Computed values

Compound  Method  Binding energy [meV/Å²]  Spacing [Å]  Interface dipole [eV]
BN on MoS2  r2SCAN+rVV10  17.6  3.39  -0.169